Calculated properties

Nb in place of Ti at the 180° domain wall on (100) in tetragonal BaTiO3 (with a and b clamped to SrTiO3, charge +1, defect at (0.5, 0.5, 0.5) of the non-polar parent's cell, one defect per 65 Å² of wall) was studied in r²SCAN+rVV10, where its smallest Nb bond length, most stable domain-wall configuration equals 1.91 Å, its Nb Bader charge at the energetically favoured wall site equals 2.81 e, its d_min(Nb) in the preferred domain equals 1.90 Å and its Bader charge on Nb in the energetically favored domain equals 2.81 e.
Within r²SCAN+rVV10, Nb-doped 180° (100) domain wall (Nb on the Hf site) in the polar orthorhombic Pca2_1 phase of HfO2 (with the tetragonal pattern kept and the polar layers in register, charge +1, defect at (0, 0, 0) of the non-polar parent's cell, one defect per 51 Å² of wall) is found to have a smallest Nb bond length, most stable domain-wall configuration of 1.90 Å, a Nb Bader charge at the energetically favoured wall site of 2.88 e, a d_min(Nb) in the preferred domain of 1.90 Å and a Bader charge on Nb in the energetically favored domain of 2.89 e.